Simulation summary

* P vacancy near the interface between HfO$_{2}$ and In-terminated InP(001), 2.0 Å into the InP from interface 2, the lower cation-terminated (001) face of InP against HfO2, at a site bonded to 4 In: HSE06 (remark: one site in one model; this method missed its lab check) a$_{iso}$ (115In, atom with the most spin, q = +2) 601.9 MHz
* Ga vacancy near the interface between Al$_{2}$O$_{3}$ and As-terminated In$_{0.5}$Ga$_{0.5}$As(001), d = 5.4 Å from interface 1 on the In$_{0.5}$Ga$_{0.5}$As side, upper In$_{0.5}$Ga$_{0.5}$As (001) face with As termination contacting Al$_{2}$O$_{3}$, 4×As coordination: HSE06 (remark: one site in one model; the defect moves or rebonds away from this site; this method missed its lab check) a$_{iso}$ (115In, atom with the most spin, q = +2) 1750.4 MHz